First-principles data

Q: What does r²SCAN+U give for VKF$_{3}$ [C222$_{1}$, #20]?
A: The total magnetic moment per atom is 0.0 μB per atom.